HfTiC2 in Pmmn
functional: DFT (PBEsol)
elastic Debye temperature: 649.6 K

MgTa3 in P4/mmm
functional: DFT (PBEsol)
elastic Debye temperature: 286.7 K

CTi2Zr in C2/m
functional: HSE06 hybrid DFT
elastic Debye temperature: 410.4 K

F6NiW in R-3
functional: r2SCAN meta-GGA
elastic Debye temperature: 283.3 K

BaZnGa in P-6m2
functional: DFT (PBEsol)
elastic Debye temperature: 179.6 K

Cs2MgPbSe4 in I-42m
functional: DFT (PBEsol)
elastic Debye temperature: 146.3 K

Mo3TiC4 in Cmmm
functional: DFT (PBEsol)
elastic Debye temperature: 772.6 K

Mg2N2OSSc2 in I4/mmm
functional: MACE-MPA-0 (machine-learned potential)
elastic Debye temperature: 793.5 K